Relaxed structures from a DFT study of these cases:
- P on Si's site with added H near the interface of Si3N4 on Si(001)
- P on Si's site near the interface of Si3N4 on Si(001)

They can include metastable forms and reference structures, such as a clean host or a free molecule. Learned potentials proposed many of the starting structures, and made any amorphous part.

A periodic cell (H19N72PSi162, charge +2), relaxed in r2SCAN:
254
Lattice="11.5491 0 0 0 11.5491 0 0.5542 0.4135 28.1478" pbc="T T T"
N 6.86 3.529 0.029
N 11.405 5.029 0.09
Si 6.57 8.952 0.055
N 6.563 10.641 0.128
H 0.102 5.997 0.264
N 4.039 3.94 0.467
N 4.161 0.225 0.577
Si 9.72 0.458 0.801
Si 9.93 4.553 0.981
Si 9.725 8.466 0.976
Si 2.481 3.463 1.147
Si 5.642 3.798 1.216
Si 2.552 11.52 1.241
Si 2.811 7.724 1.322
Si 5.648 11.415 1.417
Si 5.207 7.832 1.544
Si 9.97 2.368 2.219
Si 2.122 5.664 2.339
Si 9.768 6.388 2.374
Si 5.883 5.808 2.507
Si 9.629 10.206 2.484
Si 5.992 1.917 2.578
Si 2.16 9.635 2.573
Si 2.266 1.806 2.705
Si 5.713 9.675 2.93
Si 8.035 2.16 3.721
Si 0.181 6.053 3.697
Si 0.199 2.146 3.788
Si 7.87 6.049 3.767
Si 0.096 9.881 3.764
Si 3.962 5.769 3.882
Si 7.821 9.845 3.949
Si 4.144 1.929 4.054
Si 3.834 9.73 4.218
Si 0.175 4.108 5.104
Si 7.922 4.077 5.109
Si 0.159 7.923 5.136
Si 0.159 0.22 5.189
Si 7.887 0.268 5.219
Si 7.845 7.884 5.236
Si 4.04 3.925 5.296
Si 3.942 7.694 5.314
Si 3.998 0.118 5.488
Si 9.818 4.056 6.507
Si 9.799 7.855 6.546
Si 9.801 0.175 6.593
Si 2.054 4.028 6.553
Si 6.013 4.029 6.553
Si 2.011 7.842 6.605
Si 5.923 7.833 6.593
Si 2.005 0.198 6.681
Si 6.006 0.182 6.677
Si 9.8 2.148 7.904
Si 2.041 5.927 7.948
Si 9.793 5.944 7.926
Si 9.794 9.764 7.941
Si 5.967 2.144 7.969
Si 2.027 2.15 7.973
Si 5.957 5.926 7.953
Si 2.055 9.762 7.963
Si 5.962 9.751 7.964
Si 7.899 2.148 9.304
Si 11.675 2.147 9.333
Si 3.995 2.152 9.279
Si 7.873 5.941 9.312
Si 11.692 5.924 9.317
Si 3.994 5.95 9.272
Si 7.872 9.734 9.329
Si 11.705 9.739 9.339
Si 4.007 9.767 9.29
Si 4.002 0.18 10.572
Si 7.882 0.181 10.586
Si 11.701 0.172 10.607
Si 3.981 4.065 10.666
Si 7.866 4.054 10.713
Si 11.694 4.057 10.724
Si 3.999 7.84 10.682
Si 7.859 7.817 10.733
Si 11.706 7.805 10.723
Si 2.091 0.199 11.933
Si 5.934 0.22 11.895
Si 5.891 4.08 12.032
Si 9.786 11.667 11.951
Si 2.088 4.089 12.073
Si 9.787 4.062 12.086
Si 2.096 7.804 12.092
Si 5.897 7.818 12.087
Si 9.787 7.773 12.096
Si 5.97 9.874 13.248
Si 9.787 2.044 13.262
Si 2.105 2.106 13.315
Si 5.855 2.111 13.295
Si 2.03 9.833 13.28
Si 9.785 9.755 13.335
Si 2.131 5.923 13.598
Si 5.874 5.905 13.55
Si 9.797 5.911 13.582
Si 7.824 2.046 14.513
Si 4.007 9.94 14.506
Si 11.713 2.026 14.596
Si 7.85 9.695 14.651
Si 11.698 9.748 14.707
Si 3.98 2.268 14.759
Si 7.807 5.836 14.901
Si 11.754 5.92 14.978
Si 4.028 5.921 15.108
Si 7.876 11.702 15.837
Si 3.679 0.282 15.901
Si 4.141 8.21 15.986
Si 11.538 11.704 16.004
Si 7.875 3.749 16.075
Si 11.709 3.793 16.094
Si 7.797 7.842 16.136
Si 11.822 7.966 16.25
Si 4.012 3.81 16.608
H 9.6 9.791 17.136
H 4.729 11.784 17.057
Si 9.636 0.691 17.325
Si 9.794 3.163 17.291
Si 9.739 8.306 17.328
Si 2.348 8.67 17.357
P 1.827 11.772 17.372
Si 5.96 8.5 17.459
Si 6.361 11.661 17.557
Si 6.215 3.227 17.659
Si 1.815 3.325 17.7
N 6.183 10.096 18.221
N 2.068 10.325 18.216
N 1.584 1.567 18.424
N 6.398 1.536 18.505
N 2.792 7.456 18.524
N 5.67 7.377 18.736
N 9.816 3.999 18.873
N 1.36 4.5 18.935
H 6.441 6.743 18.926
H 11.61 7.188 18.878
N 6.674 4.33 18.956
H 6.544 9.98 19.172
N 4.036 5.101 19.419
Si 4.196 6.836 19.405
N 11.125 9.895 19.433
Si 9.904 11.145 19.439
Si 1.377 7.345 19.524
Si 9.809 8.71 19.638
Si 8.248 4.073 19.695
Si 11.345 4.242 19.758
Si 1.223 10.169 19.812
Si 0.755 1.343 20.079
N 10.646 0.869 20.238
Si 5.382 4.298 20.193
N 8.75 10.073 20.16
Si 6.465 1.691 20.279
Si 2.494 4.896 20.262
H 10.032 1.642 20.477
N 1.681 8.752 20.507
N 7.861 2.627 20.638
N 0.52 2.911 20.64
N 5.127 2.694 20.693
N 1.771 6.346 20.795
N 1.591 11.54 20.817
H 4.025 10.286 20.87
N 9.294 7.749 20.991
N 8.419 5.053 21.102
N 4.181 7.181 21.174
N 10.982 5.062 21.262
H 6.055 8.514 21.258
N 6.017 0.554 21.522
Si 2.603 7.742 21.524
H 6.558 5.765 21.621
Si 8.345 9.196 21.631
N 5.793 5.103 21.66
Si 9.626 6.15 21.703
N 6.616 9.218 21.737
N 3.112 4.377 21.802
N 3.999 10.404 21.884
Si 11.275 3.483 22.047
Si 8.333 3.596 22.02
Si 4.9 1.793 22.17
Si 4.304 5.707 22.222
Si 5.708 10.568 22.319
Si 2.669 11.477 22.255
N 3.185 1.579 22.353
N 9.813 2.775 22.387
H 11.599 8.816 22.558
Si 2.527 3.111 22.84
H 11.035 11.555 22.807
N 11.314 7.968 23.038
N 2.417 8.093 23.103
N 0.846 3.034 23.209
N 8.976 9.527 23.242
N 9.318 6.406 23.43
N 8.015 3.802 23.717
N 5.456 2.035 23.817
N 2.109 10.84 23.81
N 10.904 11.511 23.816
N 8.237 0.939 23.856
Si 9.128 2.403 23.915
N 4.237 5.954 23.917
Si 1.116 7.428 23.928
Si 9.835 8.076 23.851
N 6.06 10.825 24.017
N 1.377 5.786 24.072
Si 9.24 11.075 24.191
H 4.445 7.911 24.26
Si 2.682 9.247 24.326
N 3.104 3.535 24.371
Si 6.603 0.882 24.456
H 0.619 5.276 24.523
Si 8.41 5.319 24.498
Si 2.84 5.208 24.75
N 4.317 8.825 24.683
Si 12.005 2.746 24.841
Si 0.81 11.541 24.785
N 7.062 6.3 24.887
Si 5.513 5.642 25.026
N 10.301 2.506 25.077
Si 4.482 2.798 25.078
N 1.415 8.432 25.32
Si 5.571 9.764 25.304
N 1.313 1.487 25.529
N 10.111 8.396 25.564
N 5.252 4.142 25.794
N 11.964 4.094 25.889
N 8.82 10.836 25.862
N 9.129 4.874 26.023
N 6.588 1.011 26.194
N 11.905 10.711 26.153
N 3.937 1.731 26.315
Si 10.328 3.719 26.259
N 6.994 8.839 26.283
Si 11.679 9.033 26.273
Si 8.829 9.224 26.364
N 2.824 5.345 26.485
Si 6.784 7.077 26.45
N 4.753 10.578 26.526
N 5.205 6.523 26.568
Si 2.318 1.718 26.945
Si 5.046 0.633 27.006
H 4.053 10.035 27.015
Si 8.012 11.94 27.04
Si 4.451 5.068 27.075
Si 1.426 4.58 27.159
H 10.308 3.252 27.642
Si 8.59 5.077 27.691
N 7.805 6.581 27.692
Si 12.008 11.076 27.833
N 9.047 1.335 27.898
N 2.064 3.185 27.934
H 2.987 8.323 28.038
N 11.615 9.245 28.036
N 2.046 11.886 27.996
H 7.754 2.975 28.122
H 8.396 7.309 28.084
N 8.851 9.001 28.071

A periodic cell (H19N72PSi162, charge +2), relaxed in r2SCAN:
254
Lattice="11.5491 0 0 0 11.5491 0 0.5542 0.4135 28.1478" pbc="T T T"
N 6.861 3.529 0.034
Si 6.565 8.948 0.034
N 11.414 5.004 0.106
N 6.582 10.639 0.145
H 0.071 5.991 0.219
N 4.033 3.918 0.47
N 4.163 0.219 0.586
Si 9.726 0.433 0.801
Si 9.927 4.537 0.967
Si 9.716 8.454 0.963
Si 2.475 3.445 1.134
Si 5.636 3.795 1.212
Si 2.554 11.52 1.238
Si 2.807 7.727 1.324
Si 5.653 11.411 1.415
Si 5.207 7.836 1.539
Si 9.96 2.356 2.235
Si 2.119 5.666 2.348
Si 9.76 6.379 2.385
Si 5.874 5.809 2.507
Si 9.624 10.178 2.506
Si 5.992 1.919 2.584
Si 2.154 9.63 2.587
Si 2.262 1.81 2.717
Si 5.708 9.667 2.938
Si 8.03 2.166 3.733
Si 0.178 6.051 3.698
Si 0.201 2.152 3.793
Si 7.863 6.051 3.77
Si 0.088 9.885 3.771
Si 3.959 5.773 3.889
Si 7.807 9.857 3.963
Si 4.143 1.939 4.055
Si 3.827 9.746 4.223
Si 0.17 4.117 5.124
Si 7.918 4.086 5.125
Si 0.156 0.232 5.198
Si 7.886 0.281 5.233
Si 0.153 7.928 5.151
Si 7.843 7.887 5.248
Si 4.035 3.933 5.311
Si 3.949 7.699 5.324
Si 3.995 0.128 5.498
Si 9.816 4.07 6.524
Si 9.801 0.197 6.597
Si 2.053 4.043 6.571
Si 6.012 4.039 6.563
Si 2.01 7.865 6.612
Si 5.924 7.851 6.605
Si 9.794 7.874 6.559
Si 2 0.219 6.686
Si 6.002 0.199 6.68
Si 9.799 2.16 7.92
Si 9.793 5.963 7.944
Si 9.801 9.797 7.944
Si 2.026 2.163 7.989
Si 5.962 2.152 7.98
Si 2.045 5.947 7.962
Si 5.953 5.936 7.961
Si 2.06 9.79 7.972
Si 5.964 9.775 7.971
Si 3.995 2.168 9.29
Si 7.895 2.16 9.311
Si 11.671 2.168 9.347
Si 3.999 5.977 9.284
Si 7.869 5.962 9.32
Si 11.693 5.956 9.336
Si 4.011 9.798 9.295
Si 7.881 9.779 9.325
Si 11.702 9.772 9.343
Si 4.004 0.202 10.592
Si 7.871 0.207 10.616
Si 11.704 0.2 10.626
Si 3.988 4.082 10.668
Si 7.863 4.06 10.711
Si 11.701 4.077 10.735
Si 4.008 7.876 10.68
Si 7.86 7.865 10.704
Si 11.715 7.853 10.731
Si 5.923 0.26 11.937
Si 2.091 0.228 11.954
Si 5.9 4.093 12.037
Si 9.787 11.695 11.973
Si 2.101 4.103 12.078
Si 9.781 4.071 12.089
Si 9.771 7.807 12.076
Si 2.111 7.862 12.094
Si 5.919 7.905 12.064
Si 2.143 2.132 13.341
Si 5.844 2.147 13.35
Si 9.804 2.068 13.298
Si 9.746 9.77 13.334
Si 2.05 9.876 13.317
Si 5.93 9.921 13.305
Si 9.783 5.941 13.547
Si 5.939 5.981 13.457
Si 2.142 5.968 13.554
Si 7.83 2.03 14.548
Si 11.757 2.027 14.621
Si 3.981 10.113 14.619
Si 11.67 9.73 14.672
Si 7.827 9.775 14.694
Si 3.968 2.27 14.849
Si 7.808 5.875 14.899
Si 11.74 5.919 14.913
Si 4.112 6.053 14.953
Si 4.133 8.255 15.934
Si 7.816 11.743 15.966
Si 11.525 11.666 15.967
Si 7.897 3.769 16.066
Si 11.747 3.838 16.083
Si 7.76 7.89 16.137
Si 3.86 0.352 16.227
Si 11.804 7.925 16.201
Si 4.109 4.112 16.412
H 9.626 9.772 17.131
Si 9.822 3.165 17.279
Si 9.733 8.282 17.312
Si 2.338 8.533 17.346
Si 9.671 0.687 17.36
Si 5.947 11.734 17.415
Si 5.888 8.548 17.468
P 1.702 11.583 17.469
Si 6.186 3.284 17.634
Si 2.029 3.844 17.558
H 2.482 2.522 18.045
N 2.027 10.091 18.178
N 6.027 10.154 18.183
N 6.243 1.595 18.444
N 2.75 7.355 18.539
N 0.982 0.901 18.584
N 5.633 7.369 18.712
H 6.381 6.687 18.805
N 9.795 4.009 18.852
H 11.575 7.215 18.946
H 6.733 10.116 18.931
N 6.649 4.353 18.963
N 1.315 4.665 18.968
Si 4.175 6.813 19.412
N 4.006 5.082 19.464
N 11.088 9.871 19.494
Si 9.865 11.124 19.521
Si 1.354 7.305 19.582
Si 9.802 8.674 19.622
Si 8.232 4.065 19.678
Si 11.335 4.212 19.723
Si 1.209 10.151 19.809
N 8.669 9.993 20.097
Si 0.569 1.175 20.2
Si 6.409 1.687 20.223
Si 5.365 4.288 20.21
Si 2.456 4.919 20.317
N 1.688 8.737 20.522
N 10.486 0.705 20.591
N 7.819 2.616 20.616
N 0.453 2.837 20.583
N 5.1 2.692 20.718
H 9.882 1.461 20.902
N 1.755 6.358 20.896
H 3.989 10.235 20.915
N 9.299 7.72 20.994
N 1.542 11.451 20.953
N 8.405 5.036 21.095
H 6.079 8.591 21.126
N 10.974 5.028 21.246
N 4.178 7.17 21.186
N 5.995 0.537 21.499
Si 2.611 7.761 21.549
H 6.522 5.783 21.611
Si 8.327 9.161 21.608
N 5.788 5.088 21.683
Si 9.624 6.119 21.685
N 3.091 4.356 21.833
N 6.605 9.173 21.779
N 3.994 10.369 21.928
Si 11.257 3.453 22.006
Si 8.291 3.583 22.002
Si 4.887 1.767 22.165
Si 4.292 5.698 22.223
Si 5.707 10.55 22.308
Si 2.655 11.434 22.302
N 3.181 1.543 22.39
N 9.781 2.781 22.39
H 11.601 8.779 22.508
Si 2.514 3.076 22.843
H 11.039 11.516 22.812
N 11.323 7.97 23.052
N 2.432 8.091 23.139
N 0.822 3.004 23.191
N 8.967 9.514 23.232
N 9.316 6.391 23.423
N 7.986 3.795 23.718
N 5.451 2.017 23.822
Si 9.831 8.065 23.83
N 10.906 11.489 23.825
N 8.231 0.927 23.858
Si 9.104 2.403 23.907
N 4.224 5.934 23.927
Si 1.119 7.421 23.932
N 2.132 10.823 23.89
N 6.061 10.81 24.018
N 1.367 5.776 24.08
Si 9.238 11.06 24.172
H 4.453 7.908 24.273
Si 6.598 0.869 24.448
N 3.076 3.508 24.386
Si 2.684 9.228 24.369
H 0.591 5.261 24.481
Si 8.398 5.314 24.477
Si 2.826 5.187 24.743
N 4.316 8.798 24.743
Si 11.984 2.726 24.825
Si 0.802 11.516 24.8
N 7.051 6.292 24.892
Si 5.504 5.623 25.022
N 10.277 2.496 25.075
Si 4.47 2.779 25.067
Si 5.572 9.759 25.302
N 1.412 8.399 25.352
N 1.283 1.472 25.545
N 10.103 8.376 25.563
N 5.244 4.12 25.795
N 11.95 4.07 25.893
N 8.819 10.825 25.859
N 9.117 4.875 26.017
N 6.591 1.001 26.199
Si 10.311 3.714 26.243
N 11.887 10.69 26.172
N 3.929 1.715 26.32
N 6.994 8.83 26.298
Si 11.668 9.008 26.272
Si 6.775 7.062 26.449
Si 8.83 9.213 26.353
N 2.816 5.324 26.488
N 5.203 6.499 26.583
N 4.78 10.564 26.556
Si 2.307 1.703 26.934
Si 5.048 0.628 27.002
H 4.043 10.033 27.001
Si 8.018 11.928 27.026
Si 1.419 4.559 27.148
Si 4.444 5.045 27.067
H 10.258 3.268 27.641
Si 8.583 5.079 27.675
N 7.793 6.577 27.705
Si 12.013 11.044 27.841
N 9.056 1.313 27.911
N 2.055 3.167 27.939
H 2.975 8.322 28.044
N 2.04 11.875 28.008
H 7.734 2.971 28.102
H 8.396 7.306 28.075
N 8.85 8.996 28.07
N 11.618 9.216 28.051

A periodic cell (H19N72PSi162, charge +1, net moment 1 μB), relaxed in r2SCAN:
254
Lattice="11.5491 0 0 0 11.5491 0 0.5542 0.4135 28.1478" pbc="T T T"
N 6.867 3.522 0.027
N 11.41 5.015 0.078
Si 6.578 8.942 0.054
N 6.573 10.632 0.127
H 0.112 5.982 0.252
N 4.045 3.925 0.467
N 4.17 0.216 0.577
Si 9.726 0.449 0.804
Si 9.936 4.544 0.975
Si 9.727 8.457 0.985
Si 2.485 3.455 1.143
Si 5.649 3.793 1.215
Si 2.561 11.515 1.241
Si 2.819 7.723 1.323
Si 5.659 11.409 1.417
Si 5.215 7.828 1.546
Si 9.976 2.365 2.217
Si 2.129 5.662 2.338
Si 9.774 6.378 2.373
Si 5.89 5.804 2.507
Si 9.633 10.201 2.488
Si 6 1.915 2.578
Si 2.168 9.633 2.575
Si 2.271 1.804 2.703
Si 5.721 9.672 2.931
Si 8.043 2.166 3.721
Si 0.189 6.057 3.698
Si 0.207 2.152 3.786
Si 7.877 6.05 3.769
Si 0.103 9.885 3.766
Si 3.968 5.774 3.883
Si 4.149 1.937 4.049
Si 7.827 9.85 3.955
Si 3.843 9.735 4.218
Si 0.184 4.114 5.108
Si 7.93 4.082 5.114
Si 0.167 7.928 5.139
Si 0.168 0.229 5.186
Si 7.894 0.277 5.218
Si 7.854 7.888 5.239
Si 4.046 3.932 5.297
Si 3.951 7.701 5.317
Si 4.002 0.129 5.482
Si 9.827 4.068 6.514
Si 9.812 0.191 6.587
Si 2.063 4.04 6.56
Si 6.019 4.039 6.555
Si 5.932 7.845 6.597
Si 2.021 7.853 6.609
Si 9.809 7.866 6.551
Si 2.012 0.213 6.678
Si 6.008 0.199 6.668
Si 9.809 2.158 7.908
Si 9.806 5.956 7.936
Si 9.807 9.786 7.935
Si 2.036 2.161 7.978
Si 5.972 2.154 7.97
Si 2.052 5.94 7.957
Si 5.966 5.937 7.955
Si 2.065 9.781 7.962
Si 5.966 9.775 7.956
Si 4.004 2.165 9.286
Si 7.904 2.157 9.303
Si 11.683 2.163 9.34
Si 11.706 5.944 9.332
Si 4.008 5.968 9.281
Si 7.88 5.956 9.316
Si 4.016 9.793 9.29
Si 7.881 9.776 9.31
Si 11.714 9.766 9.337
Si 4.013 0.198 10.588
Si 7.886 0.203 10.604
Si 11.711 0.192 10.619
Si 3.997 4.078 10.671
Si 7.873 4.058 10.71
Si 11.708 4.071 10.734
Si 11.719 7.84 10.725
Si 4.013 7.869 10.68
Si 7.858 7.866 10.694
Si 5.939 0.243 11.924
Si 2.099 0.221 11.95
Si 5.908 4.083 12.04
Si 9.799 11.696 11.967
Si 2.107 4.099 12.081
Si 9.791 4.074 12.083
Si 2.113 7.85 12.095
Si 9.769 7.83 12.055
Si 5.923 7.88 12.068
Si 2.15 2.124 13.342
Si 5.862 2.128 13.338
Si 9.816 2.068 13.292
Si 9.774 9.779 13.343
Si 2.063 9.868 13.315
Si 5.961 9.905 13.292
Si 5.913 5.959 13.485
Si 9.753 5.969 13.51
Si 2.137 5.956 13.572
Si 7.849 2.024 14.536
Si 11.763 2.044 14.622
Si 4.012 10.044 14.588
Si 7.854 9.757 14.687
Si 11.698 9.757 14.694
Si 3.986 2.224 14.833
Si 7.806 5.872 14.892
Si 11.693 5.976 14.87
Si 4.084 5.993 15.013
Si 7.839 11.732 15.945
Si 11.651 3.902 16.02
Si 4.132 8.227 15.967
Si 11.592 11.696 16.006
Si 7.875 3.763 16.058
Si 7.763 7.879 16.144
Si 3.957 0.291 16.176
Si 11.808 7.947 16.223
Si 4.108 3.984 16.471
H 9.621 9.789 17.158
Si 9.681 0.692 17.345
Si 9.799 3.174 17.273
Si 1.93 4.403 17.329
Si 9.731 8.295 17.312
Si 2.334 8.559 17.368
P 1.89 11.598 17.403
Si 6.005 11.705 17.422
Si 5.905 8.533 17.476
Si 6.2 3.241 17.641
H 1.158 2.038 18.033
N 6.056 10.135 18.205
N 2.062 10.165 18.245
N 6.28 1.566 18.455
N 1.406 1.2 18.565
N 2.755 7.383 18.57
N 5.65 7.365 18.736
H 6.384 6.664 18.805
N 9.805 4.013 18.854
H 6.782 10.093 18.934
N 6.659 4.338 18.955
N 1.327 4.641 18.962
H 11.58 7.188 18.962
Si 4.19 6.817 19.428
N 4.019 5.085 19.452
N 11.115 9.88 19.475
Si 9.892 11.132 19.486
Si 1.356 7.289 19.601
Si 9.811 8.681 19.62
Si 8.237 4.064 19.677
Si 11.333 4.233 19.724
Si 1.218 10.107 19.849
N 8.712 10.022 20.118
Si 0.676 1.225 20.197
Si 6.431 1.676 20.225
Si 5.378 4.28 20.2
Si 2.484 4.893 20.311
N 10.577 0.767 20.46
N 7.841 2.611 20.612
N 0.505 2.873 20.582
N 1.674 8.706 20.562
H 9.972 1.536 20.737
N 5.117 2.684 20.708
N 1.771 6.325 20.897
H 4.025 10.256 20.89
N 1.572 11.454 20.906
N 9.313 7.729 20.992
N 8.417 5.035 21.092
H 6.123 8.617 21.082
N 10.98 5.036 21.246
N 4.187 7.159 21.197
N 6.012 0.533 21.5
H 6.543 5.772 21.602
Si 2.62 7.724 21.572
Si 8.354 9.172 21.621
N 5.805 5.082 21.668
Si 9.627 6.126 21.691
N 3.122 4.339 21.824
N 6.631 9.177 21.765
N 4.014 10.365 21.906
Si 11.277 3.464 22.013
Si 8.316 3.577 21.998
Si 4.907 1.765 22.164
Si 4.316 5.684 22.228
Si 5.727 10.546 22.31
Si 2.683 11.428 22.294
N 3.193 1.537 22.371
N 9.808 2.769 22.37
H 11.62 8.789 22.551
Si 2.536 3.071 22.846
H 11.052 11.512 22.809
N 11.335 7.96 23.061
N 0.845 3 23.182
N 2.441 8.076 23.15
N 8.987 9.511 23.236
N 9.327 6.389 23.424
N 8.014 3.785 23.706
N 8.247 0.922 23.849
N 5.463 2.013 23.816
Si 9.845 8.06 23.847
N 10.919 11.486 23.82
Si 9.129 2.392 23.898
N 4.242 5.924 23.923
N 2.135 10.812 23.861
Si 1.129 7.413 23.952
N 6.078 10.804 24.013
N 1.382 5.767 24.079
Si 9.251 11.057 24.184
H 4.471 7.904 24.258
Si 6.613 0.864 24.45
N 3.097 3.504 24.381
Si 2.699 9.221 24.375
H 0.62 5.255 24.516
Si 8.415 5.302 24.485
Si 2.845 5.182 24.748
N 4.335 8.797 24.722
Si 12.008 2.725 24.823
Si 0.817 11.516 24.798
N 7.068 6.281 24.885
Si 5.521 5.619 25.027
N 10.304 2.492 25.059
Si 4.488 2.774 25.075
Si 5.591 9.751 25.305
N 1.424 8.403 25.358
N 1.31 1.47 25.53
N 10.116 8.378 25.568
N 5.257 4.118 25.794
N 11.971 4.07 25.88
N 8.826 10.821 25.858
N 9.133 4.856 26.013
N 6.598 0.998 26.19
Si 10.333 3.7 26.245
N 11.901 10.693 26.167
N 3.942 1.711 26.315
N 7.004 8.824 26.286
Si 11.68 9.015 26.288
Si 6.792 7.06 26.447
Si 8.837 9.21 26.365
N 2.831 5.326 26.483
N 4.772 10.565 26.53
N 5.218 6.498 26.572
Si 2.322 1.703 26.941
Si 5.056 0.621 27.006
H 4.078 10.017 27.021
Si 8.022 11.927 27.036
Si 1.43 4.561 27.15
Si 4.457 5.047 27.073
H 10.308 3.235 27.629
Si 8.6 5.064 27.682
N 7.819 6.569 27.687
Si 12.014 11.062 27.844
N 9.058 1.321 27.895
N 2.069 3.17 27.931
H 2.997 8.324 28.039
N 2.052 11.873 27.997
H 7.756 2.966 28.119
H 8.408 7.298 28.079
N 8.858 8.992 28.073
N 11.62 9.23 28.051
